Calculations on GePd5SiY2 [P4mm, No. 99] with HSE yield a density of electronic states g(E) within roughly 0.4 eV on either side of the Fermi level of 0.273 states/eV per atom.

Measurements on CoNi (Fm-3m) find an ordered moment of 1.8 μB (for Co, neutron diffraction). With r²SCAN+SOC, we obtain for L10 CoNi [P4/mmm] a density of electronic states g(E) within roughly 0.2 eV on either side of the Fermi level of 0.729 states/eV per atom, a largest atomic spin magnetic moment of 1.927 Bohr magnetons and a maximum absolute local orbital moment of 0.068 Bohr magnetons.

Calculations on a slab cut parallel to the (11-20) plane of AsBaGe (around 9 angstroms thick, outermost arsenic swapped out for antimony) with r²SCAN yield a density of electronic states g(E) within roughly 0.2 eV on either side of the Fermi level of 0.367 states/eV per atom.

With HSE, we obtain for Ga2Po2Te2Zn [C2, No. 5] a theoretical electronic band gap of 0.81 eV.

With HSE, we obtain for a Lu substitutional on Y in Mg2Y [I4_1/amd, No. 141] (sublattice concentration 1/8) a density of electronic states g(E) within roughly 0.4 eV on either side of the Fermi level of 0.692 states/eV per atom.

Calculations on Ga substituting for B in Nb2RuB2 [P4/mnc] (1 in 16) with BEEF-vdW (remark: doubtful: it includes the strain energy of another functional's geometry) yield a substitutional energy of 2.11 eV.

Calculations on a Hg substitutional on Al (next to 6 Al and 6 Co) in Al5Co2 [P6_3/mmc, No. 194] (sublattice concentration 1/20) with r²SCAN yield a substitutional energy of 2.53 eV.

With PET-MAD-S 1.6 (machine-learned potential), we obtain for GaY3 [Cmmm, No. 65] a G_VRH of 24.30 GPa, a modulus of elasticity (Hill average) of 62.36 GPa, a Poisson's ratio from the Hill-averaged bulk and shear moduli of 0.283, a polycrystalline longitudinal sound velocity of 4.036 km/s, an aggregate shear-wave velocity VS of 2.220 km/s and a ΘD (elastic) of 241.7 K.

With HSE, we obtain for a neutral vacancy on the Se sublattice (next to 1 V and 2 W) in a sheet of MoSe6VW (supercell of 27 atoms) a theoretical largest eigenvalue gap in the neighborhood of the Fermi level of 0.881 eV, a theoretical E_gap (HOMO-LUMO) of 0.881 eV, a total spin magnetic moment of the cell of 3 Bohr magnetons and a largest atomic spin magnetic moment of 1.688 Bohr magnetons.

With GGA-PBEsol, we obtain for the (100) surface of RuRh2Pt [I-4m2] (9.5 Å film) a work function of 5.30 eV.

With r²SCAN, we obtain for a (10-10)-oriented surface of Au6Bi2Ge [P-3m1, No. 164] (d_slab = 10.1 Å) a work function of 4.62 eV.

With GGA-PBEsol, we obtain for the (110) surface of HfTiNbPd [P4mm] (4.6 Å film) a density of electronic states g(E) within roughly 0.2 eV on either side of the Fermi level of 1.391 states/eV per atom.

With GGA-PBEsol, we obtain for a (110)-oriented surface of AgCl6Fr2Sc [Fm-3m, No. 225] (d_slab = 14.7 Å) a theoretical electronic band gap of 3.18 eV.

Calculations on a (110)-oriented surface of Ag2AlLa8 [C2/m, No. 12] (d_slab = 9.8 Å) with r²SCAN yield a work function of 2.69 eV.

With rev-vdW-DF2, we obtain for a (10-10)-oriented surface of AlCu2Hf [P6_3/mmc, No. 194] (d_slab = 3.6 Å) a work function of 3.97 eV.

With PBEsol+D3(BJ), we obtain for an In substitutional on Hg (next to 2 Cl) in Cl4Hg2K2O3S [P2_1/m, No. 11] (sublattice concentration 1/4) a substitutional energy of -0.22 eV.

With SOGGA, we obtain for Br substituting for S (site 1 of 2) in Pt2S2SeTe [P21/m] (1 in 8) (remark: doubtful: it includes the strain energy of another functional's geometry) a substitutional energy of 0.49 eV.

Calculations on a (110)-oriented surface of PPd4Si [I4_1/amd, No. 141] (d_slab = 8.0 Å) with GGA-PBEsol yield a theoretical electronic band gap of 0.00 eV.

Calculations on a Co substitutional on Hf in cotunnite HfO2 [Pnma, No. 62] (Co doping level: 25%) with HLE17 yield a total spin magnetic moment of the cell of 1.001 Bohr magnetons and a largest atomic spin magnetic moment of 1.495 Bohr magnetons.

With GGA-PBEsol, we obtain for a (100)-oriented surface of AuNa3O2 [P4_2/mnm, No. 136] (d_slab = 9.7 Å) a CBM depth below vacuum of 2.03 eV.

With GGA-PBEsol, we obtain for the (11-20) surface of MgAu2ZnAl [P3m1] (4.4 Å film) a density of electronic states g(E) within roughly 0.2 eV on either side of the Fermi level of 0.439 states/eV per atom.

With SOGGA, we obtain for a (11-20)-oriented surface of AgCl3Mg [R-3, No. 148] (d_slab = 13.0 Å) a theoretical electronic band gap of 2.72 eV.

Experimentally, AlAs (zincblende, F-43m) has a bulk modulus of 77 GPa. Calculations on wurtzite AlAs [P6_3mc, No. 186] with PET-OMat-S (machine-learned potential) yield a bulk modulus B0 of 67 GPa.

Calculations on the (010) surface of Cd2STe [Pmc21] (22.5 Å film) with LDA yield a theoretical electronic band gap of 0.55 eV.

With r²SCAN, we obtain for Ag2SiTe3 [Cmc21] a cell volume per atom of 30.4 Å^3/atom.

With TM, we obtain for a neutral Rb interstitial in RbInMo2O8 [P-3m1] (36-atom cell) a total spin magnetic moment of the cell of 1 Bohr magnetons and a largest atomic spin magnetic moment of 0.142 Bohr magnetons.

With optB88-vdW, we obtain for a Ge substitutional on B (site 2 of 2) in BLiO3Zn [P-1, No. 2] (sublattice concentration 1/8) a total spin magnetic moment of the cell of 1 Bohr magnetons and a largest atomic spin magnetic moment of 0.425 Bohr magnetons.

Calculations on the (010) surface of Sc5GaN6 [C2/m] (9.4 Å film) with LDA yield a CBM depth below vacuum of 3.07 eV.

With r²SCAN, we obtain for a (100)-oriented surface of Si2V2W [P4/mbm, No. 127] (d_slab = 16.1 Å) a density of electronic states g(E) within roughly 0.2 eV on either side of the Fermi level of 0.684 states/eV per atom.

Calculations on an atomically thin sheet of F3OV with GGA-PBEsol yield a VBM depth below vacuum of 9.75 eV.

With PBEsol+DMFT, we obtain for a vanadium substitutional on Ti in B2O6SnTi [R-3, No. 148] (sublattice concentration 1/4) a maximum dynamically screened moment of a d shell in the paramagnetic state of 1.007 Bohr magnetons and a largest equal-time local magnetic moment of any d shell of 1.529 Bohr magnetons.

Calculations on BaSiZn [P6_3/mmc, No. 194] with HSE yield a density of electronic states g(E) within roughly 0.4 eV on either side of the Fermi level of 0.174 states/eV per atom.